Calculated properties

crystal & space group & functional & gap slope with pressure [meV/GPa] & computed gap slope with log volume [eV] & computed least direct gap slope with log volume [eV] & log moment slope with log volume & hydrostatic bulk modulus [GPa] \\
\hline
Sr3Mn2Cu2Sb4 & P-3m1 & r2SCAN+rVV10 & -36.4 & 1.85 & 0.16 & 0.19 & 50.8 \\